{"compound": "Co2NiSn2S2", "space_group": "C2/m", "system": "-1% uniaxial strain along [001]", "method": "GGA-PBEsol", "atomic volume [Å³/atom]": 15.1}
{"compound": "TiTa₄N₅", "space_group": "P6̄m2", "method": "PET-OMat-S (machine-learned potential)", "atomic volume [Å³/atom]": 10.7}
{"compound": "Cu3Co", "space_group": "Cmmm", "method": "SevenNet-l3i5 (machine-learned potential)", "atomic volume [Å³/atom]": 11.6}
{"compound": "Ti₂Si₃C₅", "space_group": "P3m1", "system": "ε_[0001] = +0.5%, uniaxial", "method": "PET-OMat-S (machine-learned potential)", "atomic volume [Å³/atom]": 11.6}